{"compound": "Co9H", "space_group": "C2/m", "method": "r2SCAN meta-GGA", "density [g/cm³]": 9.00, "cohesive energy [eV/atom]": 4.44, "states at Fermi level [per eV per atom]": 0.80}
{"compound": "Ga2Co15Ce2", "space_group": "R-3m", "method": "r2SCAN meta-GGA", "density [g/cm³]": 8.74, "energy above competing phases [meV/atom]": 94, "cohesive energy [eV/atom]": 4.52, "states at Fermi level [per eV per atom]": 0.71}
{"compound": "CoNa4O3", "space_group": "Cc", "method": "r2SCAN meta-GGA", "density [g/cm³]": 2.87, "energy above competing phases [meV/atom]": -1, "cohesive energy [eV/atom]": 3.58}
{"compound": "NpTh2Si2", "space_group": "P4/mbm", "method": "r2SCAN meta-GGA", "density [g/cm³]": 9.95, "energy above competing phases [meV/atom]": -21, "cohesive energy [eV/atom]": 5.76, "states at Fermi level [per eV per atom]": 0.80}
{"compound": "NiNd2KO5", "space_group": "Immm", "method": "r²SCAN+U", "density [g/cm³]": 5.98, "energy above competing phases [meV/atom]": 44, "states at Fermi level [per eV per atom]": 0.31}
{"compound": "CrMgSb", "space_group": "P4/nmm", "method": "r²SCAN+rVV10", "density [g/cm³]": 5.26, "energy above competing phases [meV/atom]": 30, "cohesive energy [eV/atom]": 3.06, "states at Fermi level [per eV per atom]": 0.08}
{"compound": "SrCa3Sn2", "space_group": "I-42d", "method": "r2SCAN meta-GGA", "density [g/cm³]": 3.28, "energy above competing phases [meV/atom]": 48, "cohesive energy [eV/atom]": 3.17}
{"compound": "CuCaSr", "space_group": "P-62m", "method": "r2SCAN meta-GGA", "density [g/cm³]": 3.36, "energy above competing phases [meV/atom]": 103, "cohesive energy [eV/atom]": 2.56, "states at Fermi level [per eV per atom]": 0.87}
{"compound": "W2UB6", "space_group": "R-3m", "method": "r2SCAN meta-GGA", "density [g/cm³]": 12.70, "energy above competing phases [meV/atom]": -13, "cohesive energy [eV/atom]": 7.00, "states at Fermi level [per eV per atom]": 0.30}
{"compound": "Ta5Co3Sn4", "space_group": "P-43m", "method": "r2SCAN meta-GGA", "density [g/cm³]": 11.39, "energy above competing phases [meV/atom]": 362, "cohesive energy [eV/atom]": 5.43, "states at Fermi level [per eV per atom]": 0.73}
{"compound": "ReW2B", "space_group": "Pnma", "method": "r2SCAN meta-GGA", "density [g/cm³]": 18.04, "energy above competing phases [meV/atom]": 72, "cohesive energy [eV/atom]": 7.56, "states at Fermi level [per eV per atom]": 0.36}
{"compound": "FeKGeO4", "space_group": "P321", "method": "r²SCAN+U", "density [g/cm³]": 3.29, "energy above competing phases [meV/atom]": 61}
{"compound": "Ga4Ta2Hf3", "space_group": "P6_3/mcm", "method": "r2SCAN meta-GGA", "density [g/cm³]": 12.36, "energy above competing phases [meV/atom]": 40, "cohesive energy [eV/atom]": 5.63, "states at Fermi level [per eV per atom]": 0.58}
{"compound": "PbBaRb2", "space_group": "Fm-3m", "method": "r²SCAN+rVV10", "density [g/cm³]": 4.94, "energy above competing phases [meV/atom]": 283, "cohesive energy [eV/atom]": 1.86, "states at Fermi level [per eV per atom]": 0.00}
{"compound": "BeSnF4", "space_group": "P4/n", "method": "rev-vdW-DF2", "density [g/cm³]": 4.27}
{"compound": "Sn4Ir3Ba", "space_group": "P4/mmm", "method": "r2SCAN meta-GGA", "density [g/cm³]": 10.93, "energy above competing phases [meV/atom]": 76, "cohesive energy [eV/atom]": 4.92, "states at Fermi level [per eV per atom]": 0.61}